Calculated properties

Within r²SCAN, orthorhombic ordered Zr0.5Ti0.5O2 (Pmmm) (+2.4% uniaxial strain along [010]) is found to have a hole conductivity effective mass (directional harmonic mean) of 2.514 m_0, an elastic strain energy of 7.626 meV/atom and a tension-positive uniaxial stress of 8.870 GPa.
Within r2SCAN50, AuRhS2 (P2/c) (remark: doubtful) is found to have a calculated lowest direct bandgap of 3.344 eV.